Relaxed structures from a DFT study of these cases:
- a 2-atom Ni cluster on hydroxylated monoclinic HfO2(-111), with 2.3 terminal OH and 2.3 bridging OH per nm²
- a single Ni adatom on hydroxylated monoclinic HfO2(-111), with 2.3 terminal OH and 2.3 bridging OH per nm²
- a 3-atom Ni cluster on hydroxylated monoclinic HfO2(-111), with 2.3 terminal OH and 2.3 bridging OH per nm²
- a 4-atom Ni cluster on hydroxylated monoclinic HfO2(-111), with 2.3 terminal OH and 2.3 bridging OH per nm²
- a 5-atom Ni cluster on hydroxylated monoclinic HfO2(-111), with 2.3 terminal OH and 2.3 bridging OH per nm²
- a 6-atom Ni cluster on hydroxylated monoclinic HfO2(-111), with 2.3 terminal OH and 2.3 bridging OH per nm²

They can include metastable forms and reference structures, such as a clean host or a free molecule. Learned potentials proposed many of the starting structures, and made any amorphous part.

A slab (H12Hf36Ni5O78, net moment 4 μB), relaxed in r2SCAN+rVV10 with the first 45 atoms held:
131
Lattice="11.8704 0 0 -4.9449 11.0328 0 0 0 29.8" pbc="T T F"
H 5.752 0.768 2.002
H 0.146 4.445 2.002
H 6.412 8.123 2.002
O 6.536 0.736 2.554
O 0.931 4.414 2.554
O 7.197 8.091 2.554
H 7.313 2.318 2.788
H 1.708 5.995 2.788
H -3.897 9.673 2.788
O 7.826 3.063 3.194
O 2.221 6.74 3.194
O -3.384 10.418 3.194
O 10.59 0.437 3.717
O 4.985 4.115 3.717
O -0.62 7.792 3.717
O 4.18 0.523 3.891
O -1.425 4.201 3.891
O 4.84 7.878 3.891
O 1.743 1.993 4.308
Hf 9.5 2.306 4.263
O 8.008 5.67 4.308
Hf 3.895 5.984 4.263
O 2.403 9.348 4.308
Hf -1.71 9.662 4.263
Hf 6.26 0.164 4.484
O 8.253 0.694 4.527
Hf 3.756 2.563 4.467
Hf 0.655 3.842 4.484
O 2.648 4.372 4.527
Hf -1.849 6.241 4.467
Hf 6.92 7.519 4.484
O -2.957 8.05 4.527
Hf 4.416 9.918 4.467
Hf 0.508 0.409 4.787
Hf 6.773 4.087 4.787
Hf 1.168 7.764 4.787
O 5.818 2.115 5.187
O 0.212 5.793 5.187
O 6.478 9.47 5.187
O -0.556 2.245 5.378
O 5.71 5.923 5.378
O 0.105 9.6 5.378
O 8.502 3.201 5.728
O 2.897 6.879 5.728
O -2.708 10.556 5.728
O 3.688 2.762 6.434
O -1.909 6.441 6.434
O 4.366 10.122 6.431
O 6.606 0.146 6.804
O 1.015 3.826 6.795
O 7.274 7.508 6.789
O 0.209 0.298 6.946
O 6.476 3.982 6.938
O 0.861 7.651 6.949
Hf 5.472 1.989 7.309
Hf -0.101 5.654 7.296
Hf 6.155 9.331 7.289
Hf -0.268 2.285 7.532
O 4.223 0.403 7.627
O -1.382 4.092 7.604
Hf 5.991 5.958 7.551
O 4.886 7.77 7.614
Hf 0.382 9.633 7.595
O 9.623 1.678 7.666
Hf 8.516 3.498 7.737
O 4.025 5.362 7.667
Hf 2.903 7.164 7.747
O -1.6 9.032 7.67
Hf -2.688 10.848 7.758
Hf 8.357 0.113 7.966
Hf 2.784 3.795 8.02
Hf -2.848 7.468 7.982
O 2.44 9.15 8.338
O 1.764 1.802 8.367
O 8.026 5.478 8.355
O 7.243 1.958 8.508
O 1.635 5.627 8.514
O -3.987 9.305 8.532
O 4.549 2.994 8.838
O -1.069 6.674 8.841
O 5.206 10.336 8.848
O -0.311 2.527 9.568
O 5.965 6.231 9.597
O 0.35 9.811 9.633
O 8.824 3.522 9.9
O 3.217 7.182 9.912
O -2.391 10.851 9.922
O 2.491 3.707 10.139
O -3.187 7.341 10.095
O 3.08 11.023 10.067
Hf 1.42 1.67 10.469
Hf 7.736 5.365 10.483
Hf 2.115 9.014 10.468
Hf 7.594 1.941 10.729
O -0.02 5.04 10.699
O 5.595 1.367 10.759
Hf -1.11 6.846 10.806
Hf -3.599 9.312 10.776
Hf 5.134 10.582 10.797
Hf 4.526 3.148 10.911
O 6.518 3.784 10.874
Hf 1.969 5.614 10.86
O 6.287 8.789 10.872
O 0.22 0.109 10.981
Hf -1.269 3.468 11.042
Hf 4.993 7.203 11.049
O 0.898 7.419 11
Hf -0.617 10.819 11.223
O 9.616 1.563 11.417
O 3.169 1.627 11.518
O -1.567 8.813 11.469
O -2.35 5.317 11.574
O 3.923 9.039 11.553
O 3.997 5.485 11.708
O 0.406 2.7 12.091
O 6.696 6.363 12.11
O 1.21 10.002 12.066
H 0.881 3.499 12.472
H 7.253 7.001 12.587
H 1.675 10.611 12.655
O 7.323 1.667 12.809
O 1.507 5.014 12.751
O -3.735 8.941 12.87
Ni 4.415 4.244 13.135
Ni -2.038 9.893 13.136
H 7.369 9.291 13.332
H 8.113 1.646 13.357
Ni 3.376 2.212 13.371
H 2.234 4.883 13.38
Ni 5.601 2.213 13.47
Ni 4.386 0.286 14.059

A slab (H12Hf36Ni5O78, net moment 2 μB), relaxed in r2SCAN+rVV10 with the first 45 atoms held:
131
Lattice="11.8704 0 0 -4.9449 11.0328 0 0 0 29.8" pbc="T T F"
H 5.752 0.768 2.002
H 0.146 4.445 2.002
H 6.412 8.123 2.002
O 6.536 0.736 2.554
O 0.931 4.414 2.554
O 7.197 8.091 2.554
H 7.313 2.318 2.788
H 1.708 5.995 2.788
H -3.897 9.673 2.788
O 7.826 3.063 3.194
O 2.221 6.74 3.194
O -3.384 10.418 3.194
O 10.59 0.437 3.717
O 4.985 4.115 3.717
O -0.62 7.792 3.717
O 4.18 0.523 3.891
O -1.425 4.201 3.891
O 4.84 7.878 3.891
O 1.743 1.993 4.308
Hf 9.5 2.306 4.263
O 8.008 5.67 4.308
Hf 3.895 5.984 4.263
O 2.403 9.348 4.308
Hf -1.71 9.662 4.263
Hf 6.26 0.164 4.484
O 8.253 0.694 4.527
Hf 3.756 2.563 4.467
Hf 0.655 3.842 4.484
O 2.648 4.372 4.527
Hf -1.849 6.241 4.467
Hf 6.92 7.519 4.484
O -2.957 8.05 4.527
Hf 4.416 9.918 4.467
Hf 0.508 0.409 4.787
Hf 6.773 4.087 4.787
Hf 1.168 7.764 4.787
O 5.818 2.115 5.187
O 0.212 5.793 5.187
O 6.478 9.47 5.187
O -0.556 2.245 5.378
O 5.71 5.923 5.378
O 0.105 9.6 5.378
O 8.502 3.201 5.728
O 2.897 6.879 5.728
O -2.708 10.556 5.728
O 3.689 2.78 6.435
O -1.888 6.454 6.442
O 4.37 10.144 6.425
O 6.608 0.165 6.781
O 1.026 3.845 6.817
O 7.283 7.506 6.795
O 0.198 0.297 6.937
O 6.468 3.989 6.952
O 0.864 7.641 6.954
Hf 5.467 1.991 7.308
Hf -0.099 5.653 7.299
Hf 6.157 9.335 7.29
Hf -0.264 2.29 7.544
O 4.874 7.777 7.547
Hf 0.391 9.642 7.539
O 4.212 0.396 7.58
O -1.379 4.093 7.571
Hf 5.985 5.972 7.591
O 9.636 1.692 7.693
Hf 8.515 3.509 7.741
O 4.018 5.365 7.717
Hf 2.916 7.189 7.739
O -1.58 9.015 7.698
Hf -2.7 10.84 7.752
Hf 8.36 0.131 7.954
Hf -2.849 7.466 7.988
Hf 2.784 3.772 8.051
O 8.042 5.484 8.349
O 2.424 9.188 8.305
O 1.739 1.774 8.351
O 7.243 1.967 8.497
O -3.984 9.303 8.519
O 1.641 5.635 8.593
O 5.196 10.341 8.842
O 4.492 2.906 8.862
O -1.061 6.592 8.892
O -0.278 2.62 9.594
O 6.039 6.367 9.603
O 0.382 9.905 9.573
O 8.858 3.546 9.898
O 3.243 7.328 9.851
O -2.39 10.867 9.905
O 8.025 0.026 10.056
O 2.374 3.594 10.143
O -3.163 7.359 10.092
Hf 1.465 1.671 10.489
Hf 7.737 5.394 10.46
Hf 2.145 9.081 10.454
Hf 7.593 1.97 10.715
O 5.606 1.345 10.761
O 6.52 3.798 10.754
Hf 2.043 5.688 10.75
Hf -1.097 6.904 10.84
O 6.234 8.769 10.835
Hf -3.639 9.281 10.806
Hf 5.15 10.608 10.796
Hf 4.528 3.177 10.931
O 0.899 7.495 10.89
O 0.228 0.097 10.961
O 4.12 5.218 10.965
Hf -1.249 3.492 11.082
O 0.096 5.114 11.118
Hf 4.911 7.225 11.134
Hf -0.606 10.788 11.07
O 9.619 1.608 11.429
O -1.545 8.912 11.441
O -2.342 5.346 11.551
O 3.905 9.145 11.569
O 3.147 1.46 11.708
O 0.377 2.601 12.144
O 1.094 10.019 12.124
O 6.686 6.38 12.19
O 3.096 6.732 12.476
H 0.972 3.188 12.645
H 7.215 7.156 12.562
H 1.583 10.733 12.568
O 7.974 8.624 12.731
O 7.259 1.655 12.788
Ni 3.658 4.858 12.9
H 2.695 7.351 13.094
Ni 3.576 2.557 13.21
H 8.059 1.668 13.325
H -3.098 8.587 13.265
Ni 5.851 2.795 13.431
Ni 5.933 5.069 13.432
Ni 4.41 3.946 14.8

A slab (H12Hf36Ni5O78, net moment 2 μB), relaxed in r2SCAN+rVV10 with the first 45 atoms held:
131
Lattice="11.8704 0 0 -4.9449 11.0328 0 0 0 29.8" pbc="T T F"
H 5.752 0.768 2.002
H 0.146 4.445 2.002
H 6.412 8.123 2.002
O 6.536 0.736 2.554
O 0.931 4.414 2.554
O 7.197 8.091 2.554
H 7.313 2.318 2.788
H 1.708 5.995 2.788
H -3.897 9.673 2.788
O 7.826 3.063 3.194
O 2.221 6.74 3.194
O -3.384 10.418 3.194
O 10.59 0.437 3.717
O 4.985 4.115 3.717
O -0.62 7.792 3.717
O 4.18 0.523 3.891
O -1.425 4.201 3.891
O 4.84 7.878 3.891
O 1.743 1.993 4.308
Hf 9.5 2.306 4.263
O 8.008 5.67 4.308
Hf 3.895 5.984 4.263
O 2.403 9.348 4.308
Hf -1.71 9.662 4.263
Hf 6.26 0.164 4.484
O 8.253 0.694 4.527
Hf 3.756 2.563 4.467
Hf 0.655 3.842 4.484
O 2.648 4.372 4.527
Hf -1.849 6.241 4.467
Hf 6.92 7.519 4.484
O -2.957 8.05 4.527
Hf 4.416 9.918 4.467
Hf 0.508 0.409 4.787
Hf 6.773 4.087 4.787
Hf 1.168 7.764 4.787
O 5.818 2.115 5.187
O 0.212 5.793 5.187
O 6.478 9.47 5.187
O -0.556 2.245 5.378
O 5.71 5.923 5.378
O 0.105 9.6 5.378
O 8.502 3.201 5.728
O 2.897 6.879 5.728
O -2.708 10.556 5.728
O 3.707 2.784 6.429
O -1.913 6.459 6.44
O 4.371 10.125 6.432
O 6.615 0.151 6.782
O 1.008 3.846 6.795
O 7.287 7.509 6.806
O 6.468 3.98 6.94
O 0.865 7.657 6.949
O 0.204 0.291 6.95
Hf 5.495 1.981 7.29
Hf -0.141 5.674 7.331
Hf 6.164 9.325 7.291
Hf 6.004 5.965 7.546
O 4.215 0.42 7.58
Hf -0.267 2.291 7.552
O -1.392 4.08 7.578
O 4.885 7.767 7.593
Hf 0.386 9.638 7.551
O 9.633 1.668 7.688
O 4.026 5.364 7.682
Hf 2.911 7.171 7.743
O -1.585 9.044 7.712
Hf -2.698 10.859 7.741
Hf 8.515 3.49 7.754
Hf 8.364 0.12 7.968
Hf 2.753 3.804 7.97
Hf -2.813 7.446 8.047
O 1.77 1.819 8.318
O 2.447 9.154 8.327
O 8.017 5.466 8.359
O 7.233 1.949 8.503
O 1.638 5.643 8.537
O -3.975 9.301 8.549
O 4.541 2.995 8.844
O -1.103 6.611 8.878
O 5.193 10.297 8.859
O -0.276 2.57 9.581
O 5.983 6.261 9.597
O 0.437 9.996 9.561
O 8.824 3.516 9.905
O 3.224 7.216 9.918
O -2.403 10.953 9.891
O 2.427 3.681 10.073
O 3.094 11.031 10.072
O -3.207 7.302 10.177
Hf 2.174 9.074 10.442
Hf 1.467 1.709 10.467
Hf 7.726 5.336 10.491
Hf -3.62 9.34 10.746
O 5.608 1.412 10.758
Hf 7.597 1.932 10.808
Hf 4.492 3.226 10.801
O -0.002 5.045 10.774
Hf 1.973 5.612 10.775
Hf 5.151 10.586 10.809
O 0.215 0.123 10.864
O 0.912 7.506 10.868
O 6.496 3.767 10.975
Hf -1.117 6.881 11.003
O 6.292 8.766 10.967
Hf -0.614 10.894 11.023
Hf -1.257 3.45 11.117
Hf 5 7.156 11.068
O -1.541 9.007 11.182
O 9.66 1.555 11.427
O 4.041 5.266 11.415
O 3.264 1.702 11.56
O 3.915 9.037 11.565
O 9.391 5.14 11.704
O 0.424 2.6 12.106
O 6.644 6.299 12.137
O 1.036 9.982 12.122
H 0.973 3.263 12.578
H 1.551 10.693 12.588
O 7.298 1.276 12.718
H 7.238 6.803 12.712
O 1.852 4.77 12.766
Ni 0.526 7.947 12.849
O -3.472 9.439 12.813
Ni -1.798 8.431 13.09
H 2.71 4.813 13.204
Ni -1.782 6.029 13.212
H 8.074 1.274 13.286
Ni 0.486 5.812 13.537
H -4.127 9.638 13.482
Ni -0.66 7.381 14.74

A slab (H12Hf36Ni5O78, net moment 4 μB), relaxed in r2SCAN+rVV10 with the first 45 atoms held:
131
Lattice="11.8704 0 0 -4.9449 11.0328 0 0 0 29.8" pbc="T T F"
H 5.752 0.768 2.002
H 0.146 4.445 2.002
H 6.412 8.123 2.002
O 6.536 0.736 2.554
O 0.931 4.414 2.554
O 7.197 8.091 2.554
H 7.313 2.318 2.788
H 1.708 5.995 2.788
H -3.897 9.673 2.788
O 7.826 3.063 3.194
O 2.221 6.74 3.194
O -3.384 10.418 3.194
O 10.59 0.437 3.717
O 4.985 4.115 3.717
O -0.62 7.792 3.717
O 4.18 0.523 3.891
O -1.425 4.201 3.891
O 4.84 7.878 3.891
O 1.743 1.993 4.308
Hf 9.5 2.306 4.263
O 8.008 5.67 4.308
Hf 3.895 5.984 4.263
O 2.403 9.348 4.308
Hf -1.71 9.662 4.263
Hf 6.26 0.164 4.484
O 8.253 0.694 4.527
Hf 3.756 2.563 4.467
Hf 0.655 3.842 4.484
O 2.648 4.372 4.527
Hf -1.849 6.241 4.467
Hf 6.92 7.519 4.484
O -2.957 8.05 4.527
Hf 4.416 9.918 4.467
Hf 0.508 0.409 4.787
Hf 6.773 4.087 4.787
Hf 1.168 7.764 4.787
O 5.818 2.115 5.187
O 0.212 5.793 5.187
O 6.478 9.47 5.187
O -0.556 2.245 5.378
O 5.71 5.923 5.378
O 0.105 9.6 5.378
O 8.502 3.201 5.728
O 2.897 6.879 5.728
O -2.708 10.556 5.728
O 3.711 2.788 6.433
O -1.914 6.446 6.432
O 4.365 10.141 6.438
O 6.622 0.15 6.786
O 1.006 3.825 6.811
O 7.281 7.519 6.792
O 6.463 3.971 6.946
O 0.867 7.659 6.94
O 0.205 0.3 6.952
Hf 5.497 1.973 7.292
Hf -0.139 5.663 7.315
Hf 6.157 9.335 7.29
Hf 5.995 5.967 7.527
Hf 0.389 9.64 7.539
O 4.216 0.414 7.566
Hf -0.272 2.282 7.595
O -1.389 4.077 7.619
O 4.878 7.768 7.565
O 9.622 1.665 7.695
O 4.029 5.349 7.701
Hf 2.911 7.176 7.738
O -1.583 9.048 7.699
Hf -2.702 10.854 7.745
Hf 8.511 3.479 7.754
Hf 8.355 0.115 8.005
Hf 2.754 3.783 7.983
Hf -2.83 7.478 8.013
O 1.797 1.795 8.346
O 8.012 5.478 8.333
O 2.427 9.153 8.344
O 7.222 1.936 8.527
O 1.643 5.639 8.508
O -3.988 9.324 8.537
O -1.079 6.661 8.837
O 4.528 2.927 8.871
O 5.185 10.288 8.875
O -0.248 2.497 9.621
O 5.976 6.301 9.568
O 0.42 10.024 9.561
O 8.794 3.516 9.89
O 3.241 7.215 9.894
O -2.385 10.885 9.921
O 2.43 3.676 10.099
O -3.185 7.386 10.106
O 3.055 11.015 10.124
Hf 7.696 5.351 10.429
Hf 1.462 1.669 10.489
Hf 2.157 9.065 10.471
O 0.017 5.052 10.731
Hf 1.971 5.639 10.724
Hf 7.654 1.977 10.84
Hf 4.487 3.22 10.817
O 0.928 7.488 10.839
Hf -3.599 9.31 10.819
Hf 5.155 10.548 10.826
O 6.463 3.805 10.873
Hf -1.078 6.895 10.899
O 0.254 0.09 11.008
O 5.665 1.42 10.986
O 6.304 8.738 10.966
Hf -0.582 10.876 11.04
Hf 4.992 7.144 11.067
Hf -1.315 3.484 11.151
O 9.702 1.47 11.281
O -2.398 5.354 11.401
O 4.003 5.26 11.451
O -1.531 8.995 11.451
O 3.271 1.675 11.562
O 3.911 8.984 11.581
O 6.667 6.289 12.119
O 1.001 9.938 12.137
O 0.595 2.704 12.199
H 1.201 3.437 12.412
H 7.255 6.887 12.607
H 0.687 9.201 12.688
O 1.599 5.432 12.829
O 7.608 1.973 12.921
O -3.543 9.026 12.901
Ni -1.866 7.897 13.176
Ni 8.99 3.199 13.332
Ni -2.214 5.468 13.35
H 2.373 5.452 13.403
Ni -0.121 6.296 13.373
H 6.819 1.867 13.458
H 7.572 9.101 13.488
Ni -0.719 3.716 13.558

A slab (H12Hf36Ni5O78, net moment 4 μB), relaxed in r2SCAN+rVV10 with the first 45 atoms held:
131
Lattice="11.8704 0 0 -4.9449 11.0328 0 0 0 29.8" pbc="T T F"
H 5.752 0.768 2.002
H 0.146 4.445 2.002
H 6.412 8.123 2.002
O 6.536 0.736 2.554
O 0.931 4.414 2.554
O 7.197 8.091 2.554
H 7.313 2.318 2.788
H 1.708 5.995 2.788
H -3.897 9.673 2.788
O 7.826 3.063 3.194
O 2.221 6.74 3.194
O -3.384 10.418 3.194
O 10.59 0.437 3.717
O 4.985 4.115 3.717
O -0.62 7.792 3.717
O 4.18 0.523 3.891
O -1.425 4.201 3.891
O 4.84 7.878 3.891
O 1.743 1.993 4.308
Hf 9.5 2.306 4.263
O 8.008 5.67 4.308
Hf 3.895 5.984 4.263
O 2.403 9.348 4.308
Hf -1.71 9.662 4.263
Hf 6.26 0.164 4.484
O 8.253 0.694 4.527
Hf 3.756 2.563 4.467
Hf 0.655 3.842 4.484
O 2.648 4.372 4.527
Hf -1.849 6.241 4.467
Hf 6.92 7.519 4.484
O -2.957 8.05 4.527
Hf 4.416 9.918 4.467
Hf 0.508 0.409 4.787
Hf 6.773 4.087 4.787
Hf 1.168 7.764 4.787
O 5.818 2.115 5.187
O 0.212 5.793 5.187
O 6.478 9.47 5.187
O -0.556 2.245 5.378
O 5.71 5.923 5.378
O 0.105 9.6 5.378
O 8.502 3.201 5.728
O 2.897 6.879 5.728
O -2.708 10.556 5.728
O 3.69 2.779 6.435
O -1.887 6.453 6.441
O 4.369 10.143 6.426
O 6.607 0.166 6.782
O 1.024 3.844 6.816
O 7.284 7.506 6.793
O 0.199 0.297 6.936
O 6.469 3.989 6.951
O 0.864 7.641 6.954
Hf 5.466 1.992 7.307
Hf -0.097 5.652 7.302
Hf 6.156 9.334 7.29
Hf -0.265 2.288 7.545
Hf 0.391 9.641 7.536
O 4.213 0.397 7.585
O -1.379 4.093 7.577
Hf 5.986 5.972 7.586
O 4.874 7.777 7.551
O 9.633 1.691 7.693
Hf 8.515 3.509 7.742
O 4.019 5.365 7.716
Hf 2.914 7.185 7.742
O -1.58 9.016 7.697
Hf -2.702 10.841 7.752
Hf 8.358 0.131 7.955
Hf 2.781 3.777 8.046
Hf -2.847 7.464 7.987
O 8.044 5.48 8.349
O 2.425 9.186 8.307
O 1.738 1.774 8.354
O 7.238 1.97 8.503
O -3.985 9.301 8.518
O 1.642 5.631 8.594
O 5.196 10.344 8.841
O 4.495 2.912 8.861
O -1.058 6.597 8.892
O -0.281 2.612 9.595
O 6.044 6.362 9.596
O 0.387 9.906 9.569
O 8.847 3.546 9.903
O 3.239 7.325 9.853
O -2.394 10.859 9.901
O 8.023 0.028 10.056
O 2.383 3.596 10.135
O -3.163 7.355 10.09
Hf 1.468 1.671 10.495
Hf 7.734 5.391 10.463
Hf 2.147 9.079 10.457
Hf 7.589 1.97 10.722
O 5.604 1.356 10.78
O 6.517 3.797 10.816
Hf 2.052 5.679 10.784
Hf -1.093 6.901 10.84
O 6.236 8.775 10.822
Hf -3.638 9.277 10.8
Hf 5.152 10.616 10.794
Hf 4.509 3.18 10.92
O 0.906 7.492 10.911
O 0.233 0.097 10.968
O 4.145 5.225 10.979
Hf -1.244 3.491 11.083
O 0.091 5.111 11.091
Hf 4.912 7.234 11.117
Hf -0.606 10.783 11.06
O 9.61 1.609 11.439
O -1.545 8.912 11.443
O -2.345 5.347 11.551
O 3.91 9.158 11.562
O 3.171 1.459 11.689
O 0.387 2.61 12.136
O 1.091 10.023 12.126
O 6.665 6.376 12.19
O 3.152 6.768 12.484
H 7.207 7.156 12.548
H 1.005 3.193 12.631
H 1.579 10.745 12.56
O 7.972 8.597 12.722
O 7.242 1.655 12.806
Ni 3.605 4.841 12.902
H 2.751 7.4 13.089
Ni 3.538 2.621 13.226
H 8.06 1.65 13.317
H -3.1 8.546 13.253
Ni 5.916 5.085 13.514
Ni 5.909 2.86 13.564
Ni 4.4 3.99 14.843

A slab (H12Hf36Ni5O78, net moment 2 μB), relaxed in r2SCAN+rVV10 with the first 45 atoms held:
131
Lattice="11.8704 0 0 -4.9449 11.0328 0 0 0 29.8" pbc="T T F"
H 5.752 0.768 2.002
H 0.146 4.445 2.002
H 6.412 8.123 2.002
O 6.536 0.736 2.554
O 0.931 4.414 2.554
O 7.197 8.091 2.554
H 7.313 2.318 2.788
H 1.708 5.995 2.788
H -3.897 9.673 2.788
O 7.826 3.063 3.194
O 2.221 6.74 3.194
O -3.384 10.418 3.194
O 10.59 0.437 3.717
O 4.985 4.115 3.717
O -0.62 7.792 3.717
O 4.18 0.523 3.891
O -1.425 4.201 3.891
O 4.84 7.878 3.891
O 1.743 1.993 4.308
Hf 9.5 2.306 4.263
O 8.008 5.67 4.308
Hf 3.895 5.984 4.263
O 2.403 9.348 4.308
Hf -1.71 9.662 4.263
Hf 6.26 0.164 4.484
O 8.253 0.694 4.527
Hf 3.756 2.563 4.467
Hf 0.655 3.842 4.484
O 2.648 4.372 4.527
Hf -1.849 6.241 4.467
Hf 6.92 7.519 4.484
O -2.957 8.05 4.527
Hf 4.416 9.918 4.467
Hf 0.508 0.409 4.787
Hf 6.773 4.087 4.787
Hf 1.168 7.764 4.787
O 5.818 2.115 5.187
O 0.212 5.793 5.187
O 6.478 9.47 5.187
O -0.556 2.245 5.378
O 5.71 5.923 5.378
O 0.105 9.6 5.378
O 8.502 3.201 5.728
O 2.897 6.879 5.728
O -2.708 10.556 5.728
O 3.709 2.789 6.425
O -1.916 6.455 6.436
O 4.379 10.13 6.44
O 6.623 0.149 6.792
O 1.003 3.85 6.784
O 7.29 7.52 6.819
O 6.462 3.974 6.936
O 0.203 0.285 6.954
O 0.866 7.663 6.951
Hf 5.497 1.978 7.289
Hf -0.139 5.671 7.31
Hf 6.167 9.329 7.301
Hf -0.27 2.289 7.543
Hf 6.002 5.965 7.543
O 4.214 0.422 7.55
O -1.393 4.075 7.583
O 4.886 7.769 7.584
Hf 0.377 9.647 7.58
O 9.632 1.658 7.697
O 4.027 5.368 7.69
Hf 2.91 7.18 7.743
O -1.591 9.044 7.706
Hf -2.692 10.867 7.737
Hf 8.51 3.481 7.756
Hf 8.363 0.112 7.984
Hf 2.753 3.808 7.955
Hf -2.819 7.451 8.05
O 1.761 1.835 8.302
O 2.445 9.155 8.341
O 8.001 5.447 8.353
O 7.227 1.943 8.515
O 1.632 5.65 8.523
O -3.964 9.307 8.592
O 4.535 2.985 8.84
O -1.099 6.602 8.857
O 5.203 10.269 8.893
O -0.283 2.554 9.577
O 5.98 6.287 9.595
O 0.435 10.018 9.588
O -2.372 11.007 9.843
O 8.816 3.501 9.912
O 3.223 7.221 9.914
O 2.424 3.701 10.054
O -3.24 7.26 10.14
O 3.099 11.029 10.087
Hf 2.15 9.084 10.449
Hf 1.48 1.724 10.455
Hf 7.722 5.335 10.488
Hf 1.985 5.622 10.75
O 5.571 1.399 10.813
Hf 7.568 1.912 10.823
Hf 4.492 3.244 10.793
O 0.003 5.027 10.779
Hf -3.559 9.363 10.757
Hf 5.175 10.582 10.842
O 0.242 0.13 10.891
Hf -1.124 6.84 10.937
O 0.922 7.487 10.916
O -1.498 8.898 10.937
O 6.491 3.761 10.974
Hf -1.264 3.426 11.095
Hf 5.014 7.166 11.081
O 6.358 8.782 11.109
Hf -0.703 10.896 11.11
O 9.662 1.547 11.446
O 4.021 5.284 11.435
O 3.924 9.031 11.549
O 3.247 1.789 11.563
O 9.409 5.138 11.698
O 0.433 2.626 12.116
O 6.642 6.276 12.142
O 0.999 9.963 12.163
O -2.464 10.414 12.481
H 0.95 3.334 12.555
H 7.246 6.859 12.638
H 1.518 10.671 12.627
O 7.303 1.248 12.734
O 1.754 4.96 12.797
Ni 0.44 8.048 12.866
Ni -1.966 8.463 12.86
H 2.077 0.033 13.063
Ni -1.883 6.146 13.208
H 8.094 1.233 13.28
H 2.601 4.962 13.257
Ni 0.358 5.951 13.642
Ni -0.901 7.582 14.682

A slab (H12Hf36Ni5O78, net moment 2 μB), relaxed in r2SCAN+rVV10 with the first 45 atoms held:
131
Lattice="11.8704 0 0 -4.9449 11.0328 0 0 0 29.8" pbc="T T F"
H 5.752 0.768 2.002
H 0.146 4.445 2.002
H 6.412 8.123 2.002
O 6.536 0.736 2.554
O 0.931 4.414 2.554
O 7.197 8.091 2.554
H 7.313 2.318 2.788
H 1.708 5.995 2.788
H -3.897 9.673 2.788
O 7.826 3.063 3.194
O 2.221 6.74 3.194
O -3.384 10.418 3.194
O 10.59 0.437 3.717
O 4.985 4.115 3.717
O -0.62 7.792 3.717
O 4.18 0.523 3.891
O -1.425 4.201 3.891
O 4.84 7.878 3.891
O 1.743 1.993 4.308
Hf 9.5 2.306 4.263
O 8.008 5.67 4.308
Hf 3.895 5.984 4.263
O 2.403 9.348 4.308
Hf -1.71 9.662 4.263
Hf 6.26 0.164 4.484
O 8.253 0.694 4.527
Hf 3.756 2.563 4.467
Hf 0.655 3.842 4.484
O 2.648 4.372 4.527
Hf -1.849 6.241 4.467
Hf 6.92 7.519 4.484
O -2.957 8.05 4.527
Hf 4.416 9.918 4.467
Hf 0.508 0.409 4.787
Hf 6.773 4.087 4.787
Hf 1.168 7.764 4.787
O 5.818 2.115 5.187
O 0.212 5.793 5.187
O 6.478 9.47 5.187
O -0.556 2.245 5.378
O 5.71 5.923 5.378
O 0.105 9.6 5.378
O 8.502 3.201 5.728
O 2.897 6.879 5.728
O -2.708 10.556 5.728
O 3.708 2.779 6.433
O -1.913 6.455 6.434
O 4.366 10.112 6.431
O 6.616 0.17 6.79
O 1.005 3.828 6.795
O 7.284 7.508 6.806
O 0.208 0.294 6.945
O 6.468 3.971 6.939
O 0.862 7.658 6.953
Hf 5.488 1.984 7.292
Hf -0.135 5.669 7.319
Hf 6.165 9.323 7.288
Hf 5.998 5.958 7.549
O 4.214 0.423 7.569
Hf -0.271 2.278 7.553
O -1.385 4.074 7.586
O 4.891 7.769 7.615
Hf 0.389 9.642 7.574
O 9.613 1.676 7.674
Hf 8.521 3.505 7.739
O 4.022 5.359 7.676
Hf 2.906 7.186 7.75
O -1.577 9.04 7.726
Hf -2.686 10.864 7.75
Hf 8.364 0.104 7.966
Hf 2.755 3.796 7.972
Hf -2.815 7.441 8.037
O 1.765 1.815 8.337
O 2.438 9.165 8.338
O 8.015 5.465 8.351
O 7.229 1.963 8.545
O 1.643 5.629 8.502
O -3.965 9.309 8.531
O 5.214 10.351 8.833
O 4.547 2.985 8.863
O -1.123 6.579 8.865
O -0.304 2.5 9.598
O 5.963 6.181 9.597
O 0.435 10.044 9.574
O 8.825 3.538 9.892
O 3.239 7.211 9.906
O -2.424 10.964 9.922
O 8.055 0.005 10.071
O 2.414 3.668 10.08
O -3.235 7.278 10.156
Hf 1.478 1.696 10.495
Hf 7.73 5.359 10.505
Hf 2.11 9.089 10.511
Hf 7.597 1.961 10.703
O -0.008 5.018 10.747
Hf 1.98 5.628 10.715
O 0.902 7.461 10.704
O 6.246 8.747 10.728
Hf -3.635 9.325 10.703
Hf 4.49 3.229 10.824
Hf 5.147 10.567 10.787
O 5.625 1.433 10.856
O 0.217 0.106 10.997
O 6.52 3.766 11.034
Hf -1.067 6.88 10.96
Hf 4.993 7.158 11.037
O -1.554 8.946 11.031
Hf -1.263 3.45 11.092
Hf -0.587 10.854 11.136
O 4.016 5.249 11.422
O 9.594 1.58 11.462
O 3.264 1.714 11.584
O 3.933 9.043 11.574
O 9.414 5.152 11.73
O 0.419 2.669 12.139
O 6.656 6.378 12.13
O 1.121 10.044 12.093
H 0.912 3.372 12.599
H 7.207 7.041 12.585
H 6.826 0.27 12.665
O 7.328 1.152 12.778
O 1.705 5.258 12.782
O -3.752 8.982 12.754
Ni -1.802 8.639 12.976
H 8.177 0.966 13.195
Ni -1.86 6.198 13.217
H 2.534 5.259 13.273
Ni 0.423 6.541 13.389
Ni 0.398 8.827 13.36
H -4.167 9.529 13.424
Ni -0.994 7.622 14.8
